We ran DFT (r2SCAN) on Cd3Mg2S3Te2 (No. 160) and found that its lowest optical phonon at the zone centre (negative if imaginary) is 25.43 cm⁻¹.

We ran DFT (PBEsol) on ZrHf3 (No. 65) and found that its lowest optical phonon at the zone centre (negative if imaginary) is 52.40 cm⁻¹, its electron-phonon coupling constant λ is 1.112 and its electrons' mean free path at 300 K is 2.179 nm.

When ScTi5 (P-62m) (on the lattice of ScZr5) is calculated with hybrid DFT (HSE06), the lowest optical phonon at the zone centre (negative if imaginary) is -148.2 cm⁻¹.

When InBSb2 (No. 115) (under uniaxial strain of +2% in the [100] direction, other dimensions fixed) is calculated with DFT (PBEsol), the lowest optical phonon at the zone centre (negative if imaginary) is 26.01 cm⁻¹.

When Pt3Pd (No. 139) (using the PdCu3 cell parameters) is calculated with DFT (PBEsol), the lowest optical phonon at the zone centre (negative if imaginary) is 189.4 cm⁻¹, the resistivity from phonons at 300 K (in the basal plane) is 4.329 μΩ cm, the resistivity from phonons at 300 K (along c) is 5.775 μΩ cm, the electron-phonon coupling constant λ is 0.302 and the electrons' mean free path at 300 K is 10.62 nm.

When InSbSSe2 (P3m1) (+4.5% shear strain between [11-20] and [1-100]) is calculated with rVV10, the lowest optical phonon at the zone centre (negative if imaginary) is 31.73 cm⁻¹.

We ran DFT (r2SCAN) on CdPb4STe4 (No. 160) (shear strain of +1.2% between the [11-20] and [1-100] directions) and found that its lowest optical phonon at the zone centre (negative if imaginary) is 21.00 cm⁻¹.

When Cd7S6Se (No. 160) is calculated with DFT (PBEsol), the lowest optical phonon at the zone centre (negative if imaginary) is 21.31 cm⁻¹.

We ran DFT (r2SCAN) on t-HfO2 (+1.2% biaxial strain parallel to (100)) (remark: doubtful: two programs disagree under PBEsol) and found that its lowest optical phonon at the zone centre (negative if imaginary) is -63.60 cm⁻¹.

When YRhAu2 (P4/mmm) is calculated with DFT (PBEsol), the lowest optical phonon at the zone centre (negative if imaginary) is 97.94 cm⁻¹.

We ran hybrid DFT (HSE06) on PtRuHfMg (No. 216) and found that its lowest optical phonon at the zone centre (negative if imaginary) is 154.7 cm⁻¹.

We ran DFT (PBEsol) on SrPb5Te6 (C2/m) (+4.5% biaxial strain in the (010) plane, other dimensions held) and found that its lowest optical phonon at the zone centre (negative if imaginary) is -38.68 cm⁻¹.